Calculated properties

r2SCAN run on Sr₄YIn₅ in P4/mmm finished: energy width ΔE of the hyperbolic window = 0.00 eV, mean imaginary part of the interband dielectric function from 800 to 2500 nm = 25
r2SCAN run on YIrAl in Pnma finished: energy width ΔE of the hyperbolic window = 0.00 eV, mean imaginary part of the interband dielectric function from 800 to 2500 nm = 38